Simulation summary

gas-phase dissociation Y(OMe)3⁺ → Y(OMe)2 + OCH3⁺ (rearranged) by ωB97M-V//ωB97X-D3(BJ) (remark: not checked against measurements) -> reaction energy for dissociation at 0 K 3.21 eV
amorphous InGaZnO4 with a low mass density of 5.24 g cm⁻³, O atom (bonded to 1 In, 1 Ga and 1 Zn at 1.83 to 2.07 Å), defect-free, quenched sample 7 by LAK on r2SCAN geometries (remark: such values missed their lab check; a learned potential made the glass) -> ¹⁷O quadrupolar coupling constant C_Q 5.41 MHz
zinc-blende InP (F-43m), H on P's site, charge +2, H relaxed off the site by r²SCAN -> d(H–In) for the 2 closest In neighboring H or its starting site 2.09 Å, H–In bond-stretching force constant k (2 closest In among the neighbours of H and of its original site) 0.3 eV/Å², hydrogen–indium separation for the 3rd to 4th closest In atoms in the combined coordination environment of H and its starting site 3.72 Å, k_stretch(H–In) for the 3rd–4th closest In to H among those adjacent to it or to its initial site -0.2 eV/Å²
one Li atom on free-standing pristine monolayer GaS, at the transition state for passing through by r2SCAN+rVV10 -> energy required to deform the sheet 1.87 eV